Calculated properties

- K2VAs2 (space group Ibam), at 300 K: r2SCAN+rVV10 median speed (heat carriers along the best direction) 2.3 km/s, median lifetime (heat carriers along the best direction) 5.0 ps
- MnOSbSm (space group No. 129), at a temperature of 600 K: r2SCAN meta-GGA median speed (heat carriers along the worst direction) 1.5 km/s, median lifetime (heat carriers along the worst direction) 21 ps
- Al2Ca2Se5 (space group No. 164), at a temperature of 600 K: r2SCAN+rVV10 median speed (heat carriers along the best direction) 1.7 km/s, median lifetime (heat carriers along the best direction) 7.4 ps
- NaS2Sm (space group No. 166), at a temperature of 600 K: r2SCAN meta-GGA median speed (heat carriers along the best direction) 1.8 km/s, median lifetime (heat carriers along the best direction) 3.2 ps
- Au2CaO16S4 (space group No. 12), at a temperature of 600 K: r2SCAN meta-GGA median speed (heat carriers along the worst direction) 1.4 km/s, median lifetime (heat carriers along the worst direction) 2.8 ps
- Bi2ClDyO4 (space group No. 123), at a temperature of 300 K: r2SCAN meta-GGA median speed (heat carriers along the best direction) 2.0 km/s, median lifetime (heat carriers along the best direction) 13 ps
- AgO6TeTi (space group No. 15), at a temperature of 600 K: r2SCAN meta-GGA median speed (heat carriers along the best direction) 2.0 km/s, median lifetime (heat carriers along the best direction) 5.4 ps
- KGdTe4 (space group P4/nbm), at 300 K: r2SCAN+rVV10 median speed (heat carriers along the worst direction) 1.0 km/s, median lifetime (heat carriers along the worst direction) 19 ps